Relaxed structures from a DFT study of the etch step SOCl2(g) → 2 Cl (each on 1 In) + SO (on 1 In and 1 P) (SOCl2 breaking its S-Cl bond) on bare InP(110)

They can include metastable forms and reference structures, such as a clean host or a free molecule. Learned potentials proposed many of the starting structures, and made any amorphous part.

A slab (Cl2In30OP30S), relaxed in r2SCAN+rVV10 with the first 24 atoms held:
64
Lattice="12.4857 0 0 0 11.7716 0 0 0 27.5" pbc="T T F"
P 2.082 1.655 6
P 6.243 1.657 6.001
P 10.404 1.655 6
P 2.081 7.543 6.002
P 6.243 7.545 6.001
P 10.405 7.543 6.002
In 0 0.414 6.651
In 4.163 0.413 6.651
In 8.323 0.413 6.651
In 0 6.3 6.651
In 4.162 6.301 6.651
In 8.323 6.301 6.651
In 2.083 2.927 8.23
In 6.243 2.928 8.231
In 10.403 2.927 8.23
In 2.08 8.813 8.234
In 6.243 8.815 8.232
In 10.406 8.813 8.234
P 0 4.403 8.308
P 4.162 4.407 8.311
P 8.323 4.407 8.311
P 0 10.293 8.313
P 4.161 10.292 8.313
P 8.325 10.292 8.313
In 0 0.008 10.393
In 4.16 0.01 10.392
In 8.326 0.01 10.391
P 2.078 1.508 10.392
P 6.243 1.504 10.383
P 10.408 1.508 10.392
In 0 5.89 10.391
In 4.159 5.9 10.385
In 8.327 5.901 10.385
P 2.077 7.396 10.392
P 6.243 7.394 10.391
P 10.408 7.396 10.392
In 6.243 2.937 12.524
P 0 4.415 12.482
P 4.151 4.395 12.451
P 8.335 4.396 12.451
In 2.088 8.823 12.545
In 10.399 8.823 12.545
P 0 10.294 12.477
P 4.169 10.297 12.468
P 8.317 10.297 12.468
In 2.073 2.918 12.556
In 10.413 2.918 12.556
In 6.243 8.809 12.553
In 0 0.412 14.145
In 0.001 6.319 14.137
In 4.155 6.279 14.111
In 8.33 6.28 14.111
In 4.166 0.387 14.171
In 8.319 0.387 14.171
P 6.243 1.69 14.748
P 2.083 1.653 14.789
P 10.403 1.653 14.789
P 2.096 7.55 14.78
P 6.243 7.498 14.764
P 10.391 7.55 14.78
Cl 4.604 10.272 16.53
Cl 7.873 10.277 16.534
S 6.234 11.294 17.468
O 6.234 10.891 18.845

A slab (Cl2In30OP30S), relaxed in r2SCAN+rVV10 with the first 24 atoms held:
64
Lattice="12.4857 0 0 0 11.7716 0 0 0 27.5" pbc="T T F"
P 2.082 1.655 6
P 6.243 1.657 6.001
P 10.404 1.655 6
P 2.081 7.543 6.002
P 6.243 7.545 6.001
P 10.405 7.543 6.002
In 0 0.414 6.651
In 4.163 0.413 6.651
In 8.323 0.413 6.651
In 0 6.3 6.651
In 4.162 6.301 6.651
In 8.323 6.301 6.651
In 2.083 2.927 8.23
In 6.243 2.928 8.231
In 10.403 2.927 8.23
In 2.08 8.813 8.234
In 6.243 8.815 8.232
In 10.406 8.813 8.234
P 0 4.403 8.308
P 4.162 4.407 8.311
P 8.323 4.407 8.311
P 0 10.293 8.313
P 4.161 10.292 8.313
P 8.325 10.292 8.313
In 0.001 0.008 10.393
In 4.159 0.01 10.395
In 8.322 0.009 10.393
P 2.079 1.508 10.389
P 6.241 1.506 10.385
P 10.405 1.505 10.388
In 0.003 5.894 10.387
In 4.159 5.895 10.39
In 8.328 5.898 10.387
P 2.081 7.397 10.394
P 6.243 7.391 10.384
P 10.408 7.396 10.393
In 6.238 2.913 12.548
In 10.412 2.93 12.54
P 0.006 4.406 12.466
P 4.159 4.396 12.463
P 8.322 4.394 12.453
In 6.233 8.823 12.525
In 10.404 8.82 12.547
P 0.002 10.294 12.478
P 4.161 10.306 12.472
P 8.322 10.297 12.482
In 2.082 2.912 12.554
In 2.089 8.821 12.551
In 0.01 0.42 14.138
In 8.337 0.44 14.127
In 4.13 6.284 14.122
In 8.342 6.281 14.108
In 12.479 6.299 14.125
In 4.167 0.356 14.232
P 6.24 7.503 14.729
P 2.084 1.663 14.789
P 6.253 1.666 14.777
P 10.417 1.671 14.779
P 2.069 7.545 14.786
P 10.397 7.544 14.781
Cl 4.134 10.497 16.544
S 6.284 10.085 16.916
O 6.845 11.208 17.615
Cl 5.971 8.577 18.297

A slab (Cl2In30OP30S), relaxed in r2SCAN+rVV10 with the first 24 atoms held:
64
Lattice="12.4857 0 0 0 11.7716 0 0 0 27.5" pbc="T T F"
P 2.082 1.655 6
P 6.243 1.657 6.001
P 10.404 1.655 6
P 2.081 7.543 6.002
P 6.243 7.545 6.001
P 10.405 7.543 6.002
In 0 0.414 6.651
In 4.163 0.413 6.651
In 8.323 0.413 6.651
In 0 6.3 6.651
In 4.162 6.301 6.651
In 8.323 6.301 6.651
In 2.083 2.927 8.23
In 6.243 2.928 8.231
In 10.403 2.927 8.23
In 2.08 8.813 8.234
In 6.243 8.815 8.232
In 10.406 8.813 8.234
P 0 4.403 8.308
P 4.162 4.407 8.311
P 8.323 4.407 8.311
P 0 10.293 8.313
P 4.161 10.292 8.313
P 8.325 10.292 8.313
In 0.002 0.013 10.392
In 4.159 0.016 10.389
In 8.323 0.015 10.389
P 2.08 1.514 10.392
P 6.241 1.511 10.391
P 10.405 1.51 10.389
In 0.002 5.892 10.387
In 4.162 5.889 10.396
In 8.324 5.892 10.392
P 2.082 7.39 10.391
P 6.243 7.389 10.384
P 10.406 7.391 10.391
In 10.408 2.933 12.543
P 0.005 4.406 12.467
P 4.164 4.405 12.483
P 8.316 4.397 12.468
In 2.086 8.818 12.542
In 6.234 8.824 12.523
In 10.406 8.818 12.542
P 0.002 10.295 12.472
P 4.159 10.301 12.453
P 8.324 10.294 12.467
In 2.086 2.917 12.561
In 6.236 2.907 12.563
In 0.008 0.419 14.133
In 8.337 0.424 14.12
In 4.149 6.31 14.135
In 8.333 6.296 14.115
In 12.477 6.301 14.123
In 4.155 0.339 14.218
P 6.249 7.541 14.748
P 6.246 1.635 14.791
P 2.084 1.657 14.787
P 10.412 1.664 14.776
P 2.067 7.55 14.78
P 10.399 7.549 14.778
Cl 4.082 10.289 16.427
S 6.178 10.247 17.06
O 6.407 11.405 17.877
Cl 5.993 8.619 18.325

A slab (Cl2In30OP30S), relaxed in r2SCAN+rVV10 with the first 24 atoms held:
64
Lattice="12.4857 0 0 0 11.7716 0 0 0 25" pbc="T T F"
P 2.082 1.655 6
P 6.243 1.657 6.001
P 10.404 1.655 6
P 2.081 7.543 6.002
P 6.243 7.545 6.001
P 10.405 7.543 6.002
In 0 0.414 6.651
In 4.163 0.413 6.651
In 8.323 0.413 6.651
In 0 6.3 6.651
In 4.162 6.301 6.651
In 8.323 6.301 6.651
In 2.083 2.927 8.23
In 6.243 2.928 8.231
In 10.403 2.927 8.23
In 2.08 8.813 8.234
In 6.243 8.815 8.232
In 10.406 8.813 8.234
P 0 4.403 8.308
P 4.162 4.407 8.311
P 8.323 4.407 8.311
P 0 10.293 8.313
P 4.161 10.292 8.313
P 8.325 10.292 8.313
In 0 0.008 10.393
In 4.16 0.01 10.392
In 8.326 0.01 10.391
P 2.078 1.508 10.392
P 6.243 1.504 10.383
P 10.408 1.508 10.392
In 0 5.89 10.391
In 4.159 5.9 10.385
In 8.327 5.901 10.385
P 2.077 7.396 10.392
P 6.243 7.394 10.391
P 10.408 7.396 10.392
In 6.243 2.937 12.524
P 0 4.415 12.482
P 4.151 4.395 12.451
P 8.335 4.396 12.451
In 2.088 8.823 12.545
In 10.399 8.823 12.545
P 0 10.294 12.477
P 4.169 10.297 12.468
P 8.317 10.297 12.468
In 2.073 2.918 12.556
In 10.413 2.918 12.556
In 6.243 8.809 12.553
In 0 0.412 14.145
In 0.001 6.32 14.137
In 4.155 6.279 14.111
In 8.33 6.28 14.111
In 4.166 0.387 14.171
In 8.319 0.387 14.171
P 6.243 1.69 14.748
P 2.083 1.653 14.789
P 10.403 1.653 14.789
P 2.096 7.55 14.78
P 6.243 7.498 14.764
P 10.391 7.55 14.78
Cl 4.604 10.272 16.529
Cl 7.874 10.277 16.534
S 6.235 11.294 17.468
O 6.235 10.891 18.845

A slab (Cl2In30OP30S), relaxed in r2SCAN+rVV10 with the first 24 atoms held:
64
Lattice="12.4857 0 0 0 11.7716 0 0 0 25" pbc="T T F"
P 2.082 1.655 6
P 6.243 1.657 6.001
P 10.404 1.655 6
P 2.081 7.543 6.002
P 6.243 7.545 6.001
P 10.405 7.543 6.002
In 0 0.414 6.651
In 4.163 0.413 6.651
In 8.323 0.413 6.651
In 0 6.3 6.651
In 4.162 6.301 6.651
In 8.323 6.301 6.651
In 2.083 2.927 8.23
In 6.243 2.928 8.231
In 10.403 2.927 8.23
In 2.08 8.813 8.234
In 6.243 8.815 8.232
In 10.406 8.813 8.234
P 0 4.403 8.308
P 4.162 4.407 8.311
P 8.323 4.407 8.311
P 0 10.293 8.313
P 4.161 10.292 8.313
P 8.325 10.292 8.313
In 0.001 0.008 10.393
In 4.159 0.01 10.395
In 8.322 0.009 10.394
P 2.079 1.508 10.389
P 6.241 1.506 10.385
P 10.405 1.505 10.388
In 0.003 5.894 10.387
In 4.159 5.895 10.39
In 8.328 5.898 10.387
P 2.081 7.397 10.394
P 6.243 7.391 10.384
P 10.408 7.396 10.393
In 6.238 2.913 12.548
In 10.412 2.93 12.54
P 0.006 4.406 12.466
P 4.159 4.396 12.463
P 8.322 4.394 12.453
In 6.233 8.823 12.525
In 10.404 8.82 12.547
P 0.002 10.294 12.478
P 4.161 10.306 12.472
P 8.322 10.297 12.482
In 2.082 2.912 12.554
In 2.089 8.821 12.551
In 0.01 0.42 14.138
In 8.337 0.44 14.127
In 4.13 6.284 14.122
In 8.342 6.281 14.108
In 12.479 6.299 14.125
In 4.167 0.356 14.232
P 6.24 7.503 14.729
P 2.084 1.663 14.789
P 6.253 1.666 14.777
P 10.417 1.671 14.779
P 2.069 7.545 14.786
P 10.397 7.543 14.781
Cl 4.135 10.497 16.544
S 6.285 10.085 16.916
O 6.846 11.208 17.614
Cl 5.971 8.577 18.296

A slab (Cl2In30OP30S), relaxed in r2SCAN+rVV10 with the first 24 atoms held:
64
Lattice="12.4857 0 0 0 11.7716 0 0 0 25" pbc="T T F"
P 2.082 1.655 6
P 6.243 1.657 6.001
P 10.404 1.655 6
P 2.081 7.543 6.002
P 6.243 7.545 6.001
P 10.405 7.543 6.002
In 0 0.414 6.651
In 4.163 0.413 6.651
In 8.323 0.413 6.651
In 0 6.3 6.651
In 4.162 6.301 6.651
In 8.323 6.301 6.651
In 2.083 2.927 8.23
In 6.243 2.928 8.231
In 10.403 2.927 8.23
In 2.08 8.813 8.234
In 6.243 8.815 8.232
In 10.406 8.813 8.234
P 0 4.403 8.308
P 4.162 4.407 8.311
P 8.323 4.407 8.311
P 0 10.293 8.313
P 4.161 10.292 8.313
P 8.325 10.292 8.313
In 0.002 0.013 10.392
In 4.159 0.016 10.389
In 8.322 0.015 10.388
P 2.08 1.515 10.392
P 6.241 1.511 10.391
P 10.405 1.51 10.389
In 0.002 5.892 10.387
In 4.162 5.888 10.396
In 8.324 5.892 10.392
P 2.082 7.39 10.391
P 6.243 7.389 10.384
P 10.406 7.391 10.391
In 10.408 2.933 12.543
P 0.005 4.406 12.468
P 4.164 4.404 12.484
P 8.316 4.397 12.468
In 2.086 8.818 12.542
In 6.234 8.824 12.522
In 10.406 8.818 12.541
P 0.002 10.295 12.472
P 4.159 10.301 12.453
P 8.324 10.293 12.466
In 2.086 2.917 12.561
In 6.236 2.907 12.564
In 0.008 0.419 14.134
In 8.338 0.422 14.119
In 4.148 6.31 14.135
In 8.332 6.297 14.115
In 12.476 6.301 14.123
In 4.157 0.339 14.218
P 6.248 7.542 14.748
P 6.248 1.634 14.791
P 2.085 1.656 14.787
P 10.411 1.663 14.776
P 2.066 7.55 14.78
P 10.399 7.549 14.778
Cl 4.084 10.291 16.427
S 6.18 10.249 17.062
O 6.408 11.408 17.878
Cl 5.993 8.621 18.326
